Computed values

DFT-r2SCAN predicts that monoclinic KSrPtRuO6 (space group P21/m, no. 11) has a formation enthalpy of -1.5 eV/atom.